[GGA-PBEsol] intermetallic Fe₂CoNi (#47), uniaxial strain ε = -0.5% along [010]: longest center-to-vertex distance in the Co coordination polyhedron = 2.509 Å
[LDA] CoPd₂NiGe₄ (cobalt palladium nickel germanide) (#6), 9 GPa: longest center-to-vertex distance in the Co coordination polyhedron = 2.869 Å, dilatation ΔV/V = -4.719 %
[GGA-PBE] VCoSi (vanadium cobalt silicide) (#62), -2% isotropic strain within the (100) plane: longest center-to-vertex distance in the Co coordination polyhedron = 2.300 Å, strain perpendicular to the (100) plane = 1.780 %
[GGA-PBE] intermetallic RhCo₃ (#25), uniaxial strain ε = -1.5% along [001]: longest center-to-vertex distance in the Co coordination polyhedron = 2.613 Å, mean strain normal to the load axis = 0.454 %